Calculated properties

According to r²SCAN, Cs<sub>2</sub>K<sub>2</sub>Au (space group P4/mmm) (remark: the magnetic order is undecided) has a maximum atomic magnetic moment μ<sub>max</sub> of 0.02 μB, a J<sub>s</sub> of 0.01 T and a magnitude of the spin polarization at the Fermi level of 20 %.
According to r²SCAN, Zr<sub>4</sub>FeZn<sub>3</sub> (space group P4/mmm) (remark: the magnetic order is undecided) has a maximum atomic magnetic moment μ<sub>max</sub> of 1.81 μB, a J<sub>s</sub> of 0.00 T, a magnitude of the spin polarization at the Fermi level of 0.00 % and a magnetic energy difference ΔE = E<sub>other</sub> − E<sub>FM</sub> (lowest-energy other order) of -3 meV per magnetic atom.
According to r²SCAN+U, CdZn<sub>7</sub>Ni<sub>8</sub>O<sub>16</sub> (space group R-3m) has a maximum atomic magnetic moment μ<sub>max</sub> of 1.69 μB, a J<sub>s</sub> of 0.00 T and a magnetic energy difference ΔE = E<sub>other</sub> − E<sub>FM</sub> (lowest-energy other order) of -6 meV per magnetic atom.
According to r²SCAN+rVV10, MgNbBr6 (space group P-31c) has a maximum atomic magnetic moment μ<sub>max</sub> of 0.72 μB, a J<sub>s</sub> of 0.05 T and a magnetic energy difference ΔE = E<sub>other</sub> − E<sub>FM</sub> (lowest-energy other order) of 2 meV per magnetic atom.
According to r²SCAN, Ba<sub>4</sub>Ru<sub>6</sub>O<sub>19</sub> (space group I23) has a maximum atomic magnetic moment μ<sub>max</sub> of 1.35 μB, a J<sub>s</sub> of 0.00 T and a magnetic energy difference ΔE = E<sub>other</sub> − E<sub>FM</sub> (lowest-energy other order) of -141 meV per magnetic atom.
According to r²SCAN+U+rVV10, Ca<sub>3</sub>Mn<sub>2</sub>O<sub>7</sub> (space group Cmc2<sub>1</sub>) has a maximum atomic magnetic moment μ<sub>max</sub> of 2.51 μB, a J<sub>s</sub> of 0.00 T and a magnetic energy difference ΔE = E<sub>other</sub> − E<sub>FM</sub> (lowest-energy other order) of -28 meV per magnetic atom.
According to r²SCAN, Fe<sub>2</sub>ReAl (space group P4/mmm) has a maximum atomic magnetic moment μ<sub>max</sub> of 2.47 μB, a J<sub>s</sub> of 0.00 T, a magnitude of the spin polarization at the Fermi level of 0.00 % and a magnetic energy difference ΔE = E<sub>other</sub> − E<sub>FM</sub> (lowest-energy other order) of -330 meV per magnetic atom.
At the HSE06+D3 level, BaAg<sub>2</sub>MnV<sub>2</sub>O<sub>8</sub> (space group P-3) (remark: the magnetic order is undecided) shows a maximum atomic magnetic moment μ<sub>max</sub> of 4.19 μB, a J<sub>s</sub> of 0.31 T and a magnetic energy difference ΔE = E<sub>other</sub> − E<sub>FM</sub> (lowest-energy other order) of 0.0 meV per magnetic atom.
According to r²SCAN, Ba3InN (space group P4/mbm) has a maximum atomic magnetic moment μ<sub>max</sub> of 0.63 μB, a J<sub>s</sub> of 0.00 T, a magnitude of the spin polarization at the Fermi level of 0.00 % and a magnetic energy difference ΔE = E<sub>other</sub> − E<sub>FM</sub> (lowest-energy other order) of -26 meV per magnetic atom.
According to r²SCAN, ZrFe<sub>10</sub>Si<sub>2</sub> (space group Immm) has a maximum atomic magnetic moment μ<sub>max</sub> of 2.82 μB, a J<sub>s</sub> of 1.69 T, a magnitude of the spin polarization at the Fermi level of 18 % and a magnetic energy difference ΔE = E<sub>other</sub> − E<sub>FM</sub> (lowest-energy other order) of 153 meV per magnetic atom.
At the r²SCAN level, Co<sub>4</sub>In<sub>3</sub>Sn (space group R-3m) shows a maximum atomic magnetic moment μ<sub>max</sub> of 0.99 μB, a J<sub>s</sub> of 0.31 T, a magnitude of the spin polarization at the Fermi level of 12 % and a magnetic energy difference ΔE = E<sub>other</sub> − E<sub>FM</sub> (lowest-energy other order) of 6 meV per magnetic atom.
According to r²SCAN, Li<sub>8</sub>CrO<sub>6</sub> (space group P6<sub>3</sub>cm) (remark: the magnetic order is undecided) has a maximum atomic magnetic moment μ<sub>max</sub> of 1.48 μB, a J<sub>s</sub> of 0.00 T and a magnetic energy difference ΔE = E<sub>other</sub> − E<sub>FM</sub> (lowest-energy other order) of 0.0 meV per magnetic atom.
According to r²SCAN, LaMnRuGe<sub>2</sub> (space group I-4m2) has a maximum atomic magnetic moment μ<sub>max</sub> of 3.37 μB, a J<sub>s</sub> of 0.35 T, a magnitude of the spin polarization at the Fermi level of 36 % and a magnetic energy difference ΔE = E<sub>other</sub> − E<sub>FM</sub> (lowest-energy other order) of 36 meV per magnetic atom.
According to r²SCAN, Rb3GdBr6 (space group C2/c) (remark: the magnetic order is undecided) has a maximum atomic magnetic moment μ<sub>max</sub> of 6.97 μB, a J<sub>s</sub> of 0.21 T and a magnetic energy difference ΔE = E<sub>other</sub> − E<sub>FM</sub> (lowest-energy other order) of 0.0 meV per magnetic atom.
According to r²SCAN, Co<sub>8</sub>Rh<sub>15</sub>VS<sub>32</sub> (space group R-3m) (remark: the magnetic order is undecided) has a maximum atomic magnetic moment μ<sub>max</sub> of 2.13 μB, a J<sub>s</sub> of 0.02 T and a magnetic energy difference ΔE = E<sub>other</sub> − E<sub>FM</sub> (lowest-energy other order) of -94 meV per magnetic atom.
According to r²SCAN, Co<sub>4</sub>Ga<sub>3</sub>Ge (space group R-3m) (remark: the magnetic order is undecided) has a maximum atomic magnetic moment μ<sub>max</sub> of 0.87 μB, a J<sub>s</sub> of 0.00 T, a magnitude of the spin polarization at the Fermi level of 0.00 % and a magnetic energy difference ΔE = E<sub>other</sub> − E<sub>FM</sub> (lowest-energy other order) of -3 meV per magnetic atom.
According to r²SCAN, Zr<sub>2</sub>CoAs (space group P2<sub>1</sub>/m) has a maximum atomic magnetic moment μ<sub>max</sub> of 1.08 μB, a J<sub>s</sub> of 0.00 T, a magnitude of the spin polarization at the Fermi level of 0.00 % and a magnetic energy difference ΔE = E<sub>other</sub> − E<sub>FM</sub> (lowest-energy other order) of -33 meV per magnetic atom.
According to r²SCAN, FeAl<sub>15</sub>Sn<sub>8</sub>O<sub>32</sub> (space group P1) (remark: the magnetic order is undecided) has a maximum atomic magnetic moment μ<sub>max</sub> of 3.66 μB, a J<sub>s</sub> of 0.07 T and a magnetic energy difference ΔE = E<sub>other</sub> − E<sub>FM</sub> (lowest-energy other order) of 0.0 meV per magnetic atom.
According to r²SCAN+U, double perovskite Ca<sub>2</sub>CrWO<sub>6</sub> has a maximum atomic magnetic moment μ<sub>max</sub> of 2.36 μB, a J<sub>s</sub> of 0.00 T and a magnetic energy difference ΔE = E<sub>other</sub> − E<sub>FM</sub> (lowest-energy other order) of -32 meV per magnetic atom.
At the r²SCAN level, Gd<sub>11</sub>InAl<sub>20</sub>O<sub>48</sub> (space group F222) (remark: the magnetic order is undecided) shows a maximum atomic magnetic moment μ<sub>max</sub> of 6.88 μB, a J<sub>s</sub> of 0.09 T and a magnetic energy difference ΔE = E<sub>other</sub> − E<sub>FM</sub> (lowest-energy other order) of -1 meV per magnetic atom.
At the r²SCAN+U level, Lu<sub>7</sub>ZrW<sub>8</sub>O<sub>32</sub> (space group P1) shows a maximum atomic magnetic moment μ<sub>max</sub> of 0.83 μB, a J<sub>s</sub> of 0.10 T and a magnetic energy difference ΔE = E<sub>other</sub> − E<sub>FM</sub> (lowest-energy other order) of -3 meV per magnetic atom.
According to r²SCAN, TiAuAl (space group P6<sub>3</sub>/mmc) has a maximum atomic magnetic moment μ<sub>max</sub> of 0.82 μB, a J<sub>s</sub> of 0.00 T, a magnitude of the spin polarization at the Fermi level of 0.00 % and a magnetic energy difference ΔE = E<sub>other</sub> − E<sub>FM</sub> (lowest-energy other order) of -13 meV per magnetic atom.
At the r²SCANh level, Cd<sub>8</sub>Zn<sub>3</sub>PtTe<sub>12</sub> (space group P1) shows a maximum atomic magnetic moment μ<sub>max</sub> of 0.70 μB and a J<sub>s</sub> of 0.00 T.
According to r²SCAN+rVV10, Hg8Zn3MnTe12 (space group P1) has a maximum atomic magnetic moment μ<sub>max</sub> of 4.32 μB, a J<sub>s</sub> of 0.00 T and a magnetic energy difference ΔE = E<sub>other</sub> − E<sub>FM</sub> (lowest-energy other order) of -5 meV per magnetic atom.